Simulation summary

reaction Ti(CH3)(Cp)* → Ti(CH3)* + (Cp)* on N/Ti-terminated TiN(100) | rev-vdW-DF2 (remark: this method missed its lab check; only an estimate, as no saddle converged) | barrier height from the adsorbed reactant to the transition state: 2.52 eV
CH₃CH* → CH₃* + CH* on Al-terminated Al₃Ti(110) | harmonic transition-state theory on RPBE//rev-vdW-DF2 | log10 of the forward rate constant in s⁻¹ at 200 °C: -1.1 | log10 of the forward rate constant in s⁻¹ at 300 °C: 1.4 | log10 of the forward rate constant in s⁻¹ at 400 °C: 3.2 | log10 k_b (s⁻¹ per site, unit coverages) at 300 °C: 1.2
amorphous phase of In-Ga-Zn-O with 5:1:6 cation stoichiometry, H atom (neighbours Zn at 1.77 Å (which has 3 O), Zn at 1.78 Å (5 O), Zn at 1.80 Å (5 O); nearest O at 2.40 and 2.46 Å) at interstitial H (charge 0; as H on metal; nearest metals Zn at 1.8 Å, Zn at 1.8 Å, Zn at 1.8 Å, In at 2.9 Å and Zn at 3.3 Å) | r2SCAN (remark: a learned potential made the glass; the structure isn't a minimum in HSE06; this form is never the stable one in HSE06) | s-projected atomic spin population (PAW sphere): 0.108 electrons
amorphous In-Zn mixed oxide with a molar In-to-Zn ratio of 5:1, O atom (bonded to 4 In; 3.50 Å from the defect) at interstitial H (charge -1; as a hydroxyl; nearest metals In at 2.6 Å, In at 2.7 Å, In at 2.8 Å, In at 2.9 Å and In at 2.9 Å) | LAK on r²SCAN geometries (remark: such values missed their lab check; a learned potential made the glass; it may ionize in a larger cell; metals trap two of the electrons, and in HSE06 such forms are almost never as stable as charge +1; includes a lasting rearrangement of the glass) | C_Q(¹⁷O): -2.35 MHz
amorphous SiO₂ surface bearing 4.1 OH groups per nm², RuO4 adsorbed on a full inhibitor layer of butyltrihydroxysilane (bound by Si(nBu)(OH)3 + H* → SiC4H11O2* + H2O; 2.8 per nm²), A = 1.45 nm² per cell | transition-state theory on rev-vdW-DF2//r²SCAN+rVV10 (remark: not checked against measurements; one patch of a glass that a learned potential made; the slab has a lower form; with estimated vibrations) | log10 of the molecular desorption rate constant in s⁻¹ at 150 °C: 12.9
gas-phase dissociative ionization e⁻ + SnCl2(OiPr) → SnCl2⁺ + OiPr + 2 e⁻ | PBE0-D3(BJ)//ωB97X-D3(BJ) (remark: not checked against measurements) | thermochemical onset at 0 K: 11.20 eV
BaCu₈P₄ in I4/m, structure optimized with r2SCAN | r²SCAN + SOC + Boltzmann transport with a constant mean free path (remark: the same calculation in r2SCAN missed its lab check; so anisotropic that a polycrystal's value can lie far from the mean) | 295 K ordinary Hall coeff. (low field, B along a, − for electrons, + for holes): 3.69 ×10⁻¹⁰ m³/C | ordinary weak-field Hall coefficient at 295 K with the field along the c axis (negative for electron-like carriers): 3.77 ×10⁻¹⁰ m³/C | 295 K ordinary Hall coeff. (low field, avg. over directions, − for electrons, + for holes): 3.72 ×10⁻¹⁰ m³/C
silicon carbodiimide nitride (Si₂CN₄) in Aea2, Ge_C, at chemical potentials of -0.37 eV (Ge) and 0 eV (C) with respect to the elemental reference phases | r²SCAN with HSE06 band edges + a polaron self-interaction correction (remark: the host itself is unstable; the chemical potentials are unsure; not converged with the cell's size; not checked against measurements) | formation energy in the +1 charge state with the Fermi level at the valence band maximum: 2.84 eV
amorphous Si₃N₄ with 4.3 NH₂ and 4.3 NH per 100 Å² of surface, reaction [C2H3O2]* + MoCl5 → Cl* + [C2H3O2]MoCl4 at a full inhibitor layer of acetic acid (bound by AcOH + NH2* → C2H3O2* + NH3; 4.3 per nm²), less one molecule per cell,, A = 1.16 nm², P = 10 Pa | transition-state theory on r²SCAN+rVV10 (remark: not checked against measurements; its edge-sharing tetrahedra may be unusually reactive; its electronic state is in doubt; one patch of a glass that a learned potential made; the slab has a lower form; with estimated vibrations) | log10 of the site-normalized net reaction rate in s⁻¹ at 250 °C, with competing channels neglected: -12.4 | log10 of the site-normalized net reaction rate in s⁻¹ at 400 °C, with competing channels neglected: -10.1 | log10 of the site-normalized net reaction rate in s⁻¹ at 550 °C, with competing channels neglected: -8.6
first transition state in the aqueous cleavage of the Si-O bond of Si(CH3)(OH)2-OSiH3 (a cluster model of a low-k organosilicate) by HCl, 3 further explicit waters, etchant at 1 mol/L, its parts already together, associative path; at this point: Si-Cl forms and 2 H transfers | B3LYP-D4/C-PCM | Si–O(leaving group) distance: 1.846 Å | imaginary-mode frequency ν_i (magnitude): 436 cm⁻¹ | d(Si–Cl) of the forming bond: 2.434 Å | angle between the forming bond and the leaving-group bond: 174 deg
single gas-phase pair of neutral Al and Zr atoms, most stable electronic state found, E = 0 for the dissociated atoms | scalar-relativistic Hartree-Fock (remark: not checked against measurements) | E_int at R = 1.8 Å: 5.395 eV | E_int at R = 2 Å: 2.046 eV | E_int at R = 2.2 Å: 0.299 eV | E_int at R = 2.4 Å: -0.524 eV
(2×2)-O/Ru(0001) (0.25 ML, hcp hollow), Si atom (bonded to F and 3 C) of intact adsorbed SiMe3F, surface concentration Γ = 0.99 nm⁻² | r²SCAN ΔSCF on r²SCAN+rVV10 geometries (remark: its lab check passed, but had no case like this; the hole is probably overscreened in this small cell) | Si 2p3/2 binding energy (referenced to the Fermi level, calibrated to one measured line): 101.63 eV